DFT results

Formula, System, Functional, Remark, "Et − Ev (+1/-1), 4H-SiC [eV]"
interstitial H near the interface of nitrided SiO2 on 4H-SiC(11-20), "3.8 Å into the amorphous SiO2 from interface 2, bonded to 1 N at charge +1, bonded to 1 Si at charge -1", r²SCAN, one site in one model; its depth differs with its charge; the same calculation in HSE06 missed its lab check, 2.10